Simulation summary

the reaction Ru(EtCp)(dmpd)* + O* → Ru(cyclo[C(CHCH3)CHCHCHCH])(dmpd)* + OH* on Ru(0001), dmpd: 2,4-dimethylpentadienyl by RPBE//rev-vdW-DF2 (remark: this method puts whole depositions too far uphill; an adsorbed state has a lower form, perhaps behind a barrier) -> reaction energy relative to isolated adsorbed species, without coadsorbate interactions -0.44 eV
the reaction Mo(CH2CHCH2)* + H* → Mo* + CH3CHCH2* on Mo(321) by optB88-vdW//rev-vdW-DF2 (remark: this method puts whole depositions too far uphill) -> reaction energy relative to isolated adsorbed species, without coadsorbate interactions 0.77 eV
a-SiO2 in the dried state (surface concentration of free OH: 1.4/nm²) with Si sites that are strained and exposed, reaction Ge2H6 → Ge2H5* + H* (with the H going to the surface's O, opening one of the surface's Si-O bonds), in-plane cell area 1.45 nm² by rev-vdW-DF2//r2SCAN+rVV10 (remark: not checked against measurements; one patch of a glass that a learned potential made; the slab has a lower form) -> ΔE, separated reactants → adsorbed products -1.22 eV